DFT results

An Al atom occupying a Hf lattice site next to a S atom occupying an O lattice site in monoclinic hafnia (-1 charge state, on the oxygen site with 4 hafnium neighbors between 2.14 and 2.25 Å) was studied in r2SCAN, where its Bader charge of one O atom 2.1 Å from the defect center equals -1.39 e, its Bader charge of one O atom 2.3 Å from the defect center equals -1.43 e, its Bader charge of one O atom 2.4 Å from the defect center equals -1.45 e, its Bader charge of one O atom 2.5 Å from the defect center equals -1.31 e, its Bader charge of one O atom 2.6 Å from the defect center equals -1.29 e and its Bader charge of one O atom 2.9 Å from the defect center equals -1.41 e.

A surface O atom (bonded to 4 La; 0.8 Å below the adsorbate-free surface's top heavy atom) beside reacted HCOOH (split into CHO2 (on La) and H (on O)) on unfunctionalized (0001) face of hexagonal La₂O₃ (adsorption density 0.83 nm⁻²) was studied in r²SCAN on r²SCAN+rVV10 geometries (remark: other products may be lower; a little less sure, as it converged slowly), where its final-state Bader charge of O, including the core-hole charge equals -0.84 e.